PET-OMat-S (machine-learned potential) predicts that Be4SeS3 (P-43m) has a volume of 15.2 Å³/atom.
PET-MAD-S 1.6 (machine-learned potential) predicts that trigonal Ga₂AlN₃ (P3m1) has a volume of 11.1 Å³/atom.